[HSE06@PBE] MoSSe (P3m1, no. 156), -0.5% biaxial strain in the (0001) plane: calculated minimum vertical band gap = 1.261 eV
[DFT (PBEsol)] ScB4N5 (R3m, no. 160): calculated minimum vertical band gap = 2.044 eV